Computed values

At the HSE06+SOC level, AsSSe in C2/m shows an intrinsic σ/τ along the most conductive axis at 600 K of 0.019 ×10¹⁸ per Ω m s, an intrinsic σ/τ along the most conductive axis at 900 K of 0.37 ×10¹⁸ per Ω m s, a σ/τ (no doping, second principal direction, T = 600 K) of 0.0093 ×10¹⁸ per Ω m s, a σ/τ (no doping, second principal direction, T = 900 K) of 0.16 ×10¹⁸ per Ω m s, an undoped electrical conductivity normalised by relaxation time τ (third principal axis, 600 K) of 0.0087 ×10¹⁸ per Ω m s and an undoped electrical conductivity normalised by relaxation time τ (third principal axis, 900 K) of 0.15 ×10¹⁸ per Ω m s.
According to r2SCAN, La2ZnTiO6 in P21/c has an rms vibrational amplitude of lanthanum along a single axis at T = 0 K of 0.035 Å, an rms vibrational amplitude of zinc along a single axis at T = 0 K of 0.041 Å, an rms vibrational amplitude of titanium along a single axis at T = 0 K of 0.038 Å and an rms vibrational amplitude of oxygen along a single axis at T = 0 K of 0.058 Å.
At the r2SCAN level, InO8RbSe2 in R-3 shows an rms vibrational amplitude of rubidium along a single axis at T = 298 K of 0.169 Å, an rms vibrational amplitude of indium along a single axis at T = 298 K of 0.106 Å, an rms vibrational amplitude of selenium along a single axis at T = 298 K of 0.103 Å and an rms vibrational amplitude of oxygen along a single axis at T = 298 K of 0.136 Å.
At the r2SCAN+rVV10 level, LiC2HO4·H2O in P1 shows an energy above the convex hull of 49 meV/atom, an atomization energy per atom of 4.81 eV/atom and a mass per unit volume of 1.95 g/cm^3.